1. Mn2CoGa (space group F-43m, cubic), +1.2% biaxial strain in the (001) plane: GGA-PBEsol (remark: doubtful) density of states within about 0.2 eV of the Fermi level 0.303 states/eV per atom, mean Fermi velocity 1.729 10⁵ m/s, spin polarisation near the Fermi level 77.92 %, largest spin moment on one atom 2.626 μB, energy relative to the unstrained cell 2.340 meV/atom, mean in-plane stress, positive in tension 2.765 GPa
2. Hf3N (space group R-3c, rhombohedral): WC density of states within about 0.2 eV of the Fermi level 0.711 states/eV per atom
3. AuInTe4 (space group C2/m, monoclinic): HSE06 hybrid DFT density of states within about 0.2 eV of the Fermi level 0.100 states/eV per atom, shear modulus (Hill average) 13.23 GPa, Young's modulus (Hill average) 33.96 GPa, Poisson's ratio (Hill average) 0.283, longitudinal speed of sound in a polycrystal 2.439 km/s, transverse speed of sound in a polycrystal 1.341 km/s
4. Ca3GaO (space group Pm-3m, cubic), -0.8% biaxial strain in the (001) plane: DFT-LDA density of states within about 0.2 eV of the Fermi level 0.781 states/eV per atom